DFT results

DFT (r2SCAN) gives a (11-20)-oriented surface of Nb$_4$InC$_2$Bi in P-6m2 (8.1 Å film) a work function of 3.91 eV. hybrid DFT (HSE06) predicts that Sr on the Ba site in InAg$_2$MgBa in I-4m2 (1 in 5) has a density of states within about 0.4 eV of the Fermi level of 0.473 states/eV per atom. vdW-DF3-opt2 predicts that a (110)-oriented surface of AlY$_3$N in Cmcm (13.6 Å film) (remark: doubtful: it includes the strain energy of another functional's geometry) has a surface energy of 1.30 J/m2. DFT-PBEsol gives a (0001) film of Ni$_3$Ta (about 13 Å thick) a density of states within about 0.2 eV of the Fermi level of 0.429 states/eV per atom. DFT-PBEsol gives a (11-20)-oriented surface of SnCd$_2$S$_2$Se in P3m1 (4.0 Å film) a surface energy of 0.25 J/m2. PBEsol+U predicts that Nb on the Mo site in zinc molybdate in P2$_1$/c (1 in 4) has a net spin moment of the cell of 1 μB and a largest spin moment on one atom of 0.214 μB. DFT (r2SCAN) predicts that Zr3CoSi2 in Pnma has a lattice constant a of 10.57 Å, a lattice constant b of 3.854 Å, a lattice constant c of 10.44 Å, a density of 6.071 g/cm³, a mean distance to the nearest neighbour of 2.488 Å and a shortest distance between two atoms of 2.312 Å. DFT (r2SCAN) predicts that Ga on the Si site in Mn$_2$TaSi in Fm-3m (1 in 8) has a substitution energy of 0.87 eV. SCAN+rVV10 predicts that Te on the O site in B4 zinc oxide (1 in 24) has a computed widest gap near the Fermi level of 0.799 eV and a computed gap between filled and empty levels of 0.799 eV. Measurements on undoped ZnO (adamantine, P63mc) find a band gap of 3.3 eV (300 K). DFT-PBEsol gives Al on the In site (12-fold site) in In$_5$AgY in P4/mmm (5% Al) a density of states within about 0.4 eV of the Fermi level of 0.419 states/eV per atom. DFT (r2SCAN) predicts that a (10-10)-oriented surface of Ni$_3$Ti$_3$GeSi$_2$ in P-62m (5.3 Å film) has a surface energy of 2.84 J/m2. HSEsol predicts that SnTi$_{17}$ in P6/mmm (close pair) has a density of states within about 0.4 eV of the Fermi level of 0.646 states/eV per atom.